Computed values

We ran r2SCAN+rVV10 on the reaction N-Zr(C5H5)(NMe2)2* + NH3 + NH3 → N-Zr(C5H5)(NH2)(NMe2)* + HNMe2 + NH3 (co-reactant's ligand exchange; following N-H* + ZrCp(NMe2)3 → N-Zr(C5H5)(NMe2)2* + HNMe2; the grafted Zr is bonded to one NH of the surface) on (0001) face of β-Si3N4 bearing 6.0 NH2 and 6.0 NH per 100 Å² (1.50 nm² surface cell) and found that its lower bound on the transition state's imaginary frequency is 550 cm-1.
When the etch step Br2(g) → Br (on 1 Ge) + Br (on 1 O) (Br2 breaking its Br-Br bond) on bare rutile GeO2(110) (1.07 nm² cell) is calculated with r2SCAN+rVV10 (remark: may be too low, as electrons may enter the slab's coarsely sampled conduction band; sensitive to the slab's thickness; so low a frequency is only rough), the lower bound on the transition state's imaginary frequency is 98 cm-1.
We ran r2SCAN+rVV10 on the etch step (*O)2SiF2 + CF2(g) → (*O)SiF2-CF2-*O (CF2 inserting into the Si-O back bond; once the site has reacted with 1 HF) on a-SiO2 with 4.1 F atoms/nm² (site starting with two Si–F bonds (1.56, 1.57 Å) and two Si–O bonds (1.60, 1.60 Å) on one Si, rupture of the 1.60 Å bond, 1.45 nm² per cell) (remark: one patch of a glass that a learned potential made; one site of one small amorphous model; the surface is metastable, as it has a lower form; so low a frequency is only rough) and found that its lower bound on the transition state's imaginary frequency is 193 cm-1.
When the reaction F* + H* → HF(g) (recombinative desorption) at two bonded surface atoms (Si-F and C-H) on otherwise H-covered 4H-SiC(11-20) (1.07 nm² cell) is calculated with r2SCAN+rVV10 (remark: so low a frequency is only rough), the lower bound on the transition state's imaginary frequency is 52 cm-1.
When the reaction As(CH3)3(g) → As(CH3)2* + CH3* (dissociative adsorption; As(CH3)2 goes to the P atom and CH3 to the Ga atom) at two bonded surface atoms (bare Ga and bare P) on clean GaP(110) (1.25 nm² cell) is calculated with r2SCAN+rVV10 (remark: so low a frequency is only rough), the lower bound on the transition state's imaginary frequency is 195 cm-1.